First-principles data

With DFT-HSE06, we obtain for a Cd atom occupying an In lattice site (CdIn) (site 1 of 3) in In₃Ga₃As₂Sb₄ (P3m1) (substituted fraction x = 1/9) a computed HOMO-LUMO energy gap ΔEHL of 0.000 eV. With M06-SX, we obtain for a Cr atom occupying a Fe lattice site (CrFe) in H₄FeO₂Br₂ (C2/m) (substituted fraction x = 1/5) a computed HOMO-LUMO energy gap ΔEHL of 3.891 eV, a total spin moment per cell of 20 μB and a highest spin magnetic moment among all atomic sites of 3.779 μB. With BEEF-vdW, we obtain for Nb substituting for Se (site 1 of 2) in gamma-InSe (R3m) (1 in 14) a computed HOMO-LUMO energy gap ΔEHL of 0.000 eV. Calculations on Sb substituting for S in Mg5SSe4 (Immm) (1 in 7) with DD-RSH-CAM yield a computed HOMO-LUMO energy gap ΔEHL of 1.355 eV, a total spin moment per cell of 1 μB and a highest spin magnetic moment among all atomic sites of 0.366 μB. With DFT-HSE06, we obtain for a Cd atom occupying a Mg lattice site (CdMg) in MgHfIr₂ (P4/mmm) (substituted fraction x = 1/8) a computed HOMO-LUMO energy gap ΔEHL of 0.000 eV. With DFT-r2SCAN, we obtain for a Sn atom occupying a Sb lattice site (SnSb) (site 2 of 5) in In₂Ga₄PSb₅ (P3m1) (5% Sn-doped) a computed HOMO-LUMO energy gap ΔEHL of 0.000 eV. With DFT-HSE06, we obtain for a neutral Si vacancy (VSi) (next to 1 Ge, 1 Si and 2 Sn) in Sn₂Ge₁₁Si₃ (Pm) (32-atom supercell) a computed HOMO-LUMO energy gap ΔEHL of 0.000 eV. With DFT-HSE06, we obtain for a Ge atom occupying a Sb lattice site (GeSb) (next to 3 Ga and 1 In) in InGa₃PSb₃ (P1) (substituted fraction x = 1/12) a computed HOMO-LUMO energy gap ΔEHL of 0.000 eV. With DFT-HSE06, we obtain for a Ni atom occupying an Ag lattice site (NiAg) in Ag₂HgGeSe₂Te₂ (C2) (substituted fraction x = 1/8) (remark: doubtful: the cell isn't fully relaxed) a computed HOMO-LUMO energy gap ΔEHL of 0.000 eV, a total spin moment per cell of 1.5 μB and a highest spin magnetic moment among all atomic sites of 1.189 μB. Calculations on a Fe atom occupying a Ru lattice site (FeRu) in MgLa₄Ru (F-43m) (substituted fraction x = 1/4) with DFT-HSE06 yield a computed HOMO-LUMO energy gap ΔEHL of 0.000 eV. Calculations on an O atom occupying a N lattice site (ON) (site 2 of 4) in In₂NP (P3m1) (substituted fraction x = 1/12) with DFT-PBEsol yield a computed HOMO-LUMO energy gap ΔEHL of 0.000 eV. With DFT-PBEsol, we obtain for a Bi atom occupying a Se lattice site (BiSe) (site 3 of 5) in Pb₂Sn₄SSe₅ (P1) (substituted fraction x = 1/10) a computed HOMO-LUMO energy gap ΔEHL of 0.000 eV. With BEEF-vdW, we obtain for Ga₇As₃Sb₄ (Cm) a computed HOMO-LUMO energy gap ΔEHL of 0.000 eV. With DFT-HSE06, we obtain for Ta₇NbC₄ (P3m1) a computed HOMO-LUMO energy gap ΔEHL of 0.000 eV. With HISS, we obtain for a neutral As vacancy (VAs) in InAl₄P₄As (R3m) (40-atom supercell) a computed HOMO-LUMO energy gap ΔEHL of 0.000 eV. Calculations on a Sb atom occupying a Ge lattice site (SbGe) (site 7 of 9) in Sn₂Ge₉Si (P3m1) (substituted fraction x = 1/36) with DFT-HSE06 yield a computed HOMO-LUMO energy gap ΔEHL of 0.000 eV. Calculations on a Ge atom occupying a S lattice site (GeS) in GaS (R-3m) (substituted fraction x = 1/14) with DFT-HSE06 yield a computed HOMO-LUMO energy gap ΔEHL of 1.013 eV. With DFT-HSE06, we obtain for a Sb atom occupying a Te lattice site (SbTe) (site 6 of 7) in Mg₂Cd₅Te₇ (R3m) (substituted fraction x = 1/21) a computed HOMO-LUMO energy gap ΔEHL of 0.000 eV. With DFT-HSE06, we obtain for a vanadium atom occupying a Ti lattice site in CaTiF₆ (R-3) (substituted fraction x = 1/4) a computed HOMO-LUMO energy gap ΔEHL of 3.478 eV and a highest spin magnetic moment among all atomic sites of 0.960 μB. With r2SCAN+SOC, we obtain for PtPd12Sn3 (P4/mmm) a computed HOMO-LUMO energy gap ΔEHL of 0.000 eV. With mBJ, we obtain for a N atom occupying an O lattice site (NO) in rock-salt ZnO (25% N-doped) a computed HOMO-LUMO energy gap ΔEHL of 0.000 eV. With HSEsol, we obtain for CdSnAsSb (I212121) (remark: doubtful: the cell isn't fully relaxed) a computed HOMO-LUMO energy gap ΔEHL of 0.130 eV. Calculations on a neutral P vacancy (VP) (next to 3 Al and 1 Ga) in InGa₂Al₃P₆ (P3m1) (48-atom supercell) with DFT-r2SCAN yield a computed HOMO-LUMO energy gap ΔEHL of 0.000 eV. Calculations on a Cl atom occupying an O lattice site (ClO) (next to 2 Nb) in K₃Nb₂BiO₉ (P-3m1) (substituted fraction x = 1/18) with TASK (remark: doubtful: a missing or small moment may come from starting with too little spin, or none) yield a computed HOMO-LUMO energy gap ΔEHL of 0.000 eV.